At the DFT-PBE level, SnGe₇ (Cm) (under 1 GPa pressure) shows a density of states N(E) averaged over approximately EF ± 0.2 eV of 0.036 states/eV per atom.

At the revPBE level, Ca₂CoAg (P4/mmm) (+2% equibiaxial strain in (001), other strain components zero) shows a density of states N(E) averaged over approximately EF ± 0.2 eV of 1.183 states/eV per atom, a mean carrier speed at the Fermi energy of 2.191 10⁵ m/s, a spin polarization ratio near the Fermi energy of -67.98 %, a maximum local spin moment of 1.351 μ_B, a strain energy per atom of 5.893 meV atom⁻¹ and an average in-plane normal stress (+ tensile, − compressive) of 1.646 GPa.